Within DFT (r2SCAN), NaMg2Se2Cl (Cmc21) is found to have a bulk modulus of 32 GPa.
Within DFT (r2SCAN), ThNi2B6 (Immm) is found to have a bulk modulus of 232 GPa.
Within r²SCAN+rVV10, CaHgOCl2 (P21/m) is found to have a bulk modulus of 34 GPa.
Within DFT (r2SCAN), ThCr2B6 (Immm) is found to have a bulk modulus of 254 GPa.
Na2InGaS4 (I-4) was studied in r²SCAN+rVV10, where its bulk modulus equals 34 GPa.
LaAgSn2O6 (Pmn21) was studied in DFT (r2SCAN), where its bulk modulus equals 172 GPa.
Li9Nb3Cd2 (P4/mmm) was studied in DFT (PBEsol), where its bulk modulus equals 32 GPa.
Within DFT (r2SCAN), GdFeO3-type BiRhO3 is found to have a bulk modulus of 194 GPa.
Within DFT (r2SCAN), half-Heusler ZrPdSn is found to have a bulk modulus of 129 GPa.
Within r²SCAN+rVV10, ZrMoO2(PO4)2 (P4/n) is found to have a bulk modulus of 65 GPa.
Within DFT (r2SCAN), InGaS2 (Pmn21) is found to have a bulk modulus of 27 GPa.
Within r²SCAN+rVV10, ScI3Cl6 (R-3) is found to have a bulk modulus of 18 GPa.
Li3ScF6 (P321) was studied in DFT (r2SCAN), where its bulk modulus equals 58 GPa.
Within DFT (r2SCAN), LaO(OH) (P213) is found to have a bulk modulus of 96 GPa.
HfFe4P12 (Im-3) was studied in DFT (r2SCAN), where its bulk modulus equals 172 GPa.
2H-LiTaSe2 was studied in DFT (r2SCAN), where its bulk modulus equals 75 GPa.
Within DFT (r2SCAN), Na2TlLuO4 (P2/c) is found to have a bulk modulus of 82 GPa.
Li2Ge2O5 (Ccc2) was studied in DFT (r2SCAN), where its bulk modulus equals 70 GPa.
β-LiPb was studied in DFT (r2SCAN), where its bulk modulus equals 35 GPa.
Within DFT (r2SCAN), PrPd2Al3 (P6/mmm) is found to have a bulk modulus of 117 GPa.
Experiment gives TlBr (Pm-3m) a bulk modulus of 21.6 GPa. Within DFT (r2SCAN), B2 TlBr is found to have a bulk modulus of 25 GPa.
ThIr2Si2 (P4/nmm) was studied in DFT (r2SCAN), where its bulk modulus equals 204 GPa.
LaAcNi4P4 (Cmmm) was studied in DFT (r2SCAN), where its bulk modulus equals 112 GPa.
LiAuGa (P63/mmc) was studied in DFT (r2SCAN), where its bulk modulus equals 77 GPa.
TbSc4S5 (I4/m) was studied in DFT (PBEsol), where its bulk modulus equals 109 GPa.
Within DFT (r2SCAN), BaHgSn (P63/mmc) is found to have a bulk modulus of 36 GPa.
HgBeF4 (I41/a) was studied in DFT (r2SCAN), where its bulk modulus equals 105 GPa.
Within DFT (r2SCAN), MgCu4P2 (P42/mnm) is found to have a bulk modulus of 116 GPa.
Within DFT (r2SCAN), double perovskite Ba2HoSbO6 is found to have a bulk modulus of 148 GPa.
CdTh(PO4)2 (Pc) was studied in DFT (r2SCAN), where its bulk modulus equals 110 GPa.
Within r²SCAN+rVV10, BaCa3OCl6 (P63mc) is found to have a bulk modulus of 44 GPa.
Within r²SCAN+rVV10, Cs2KAlP2 (Ibam) is found to have a bulk modulus of 20 GPa.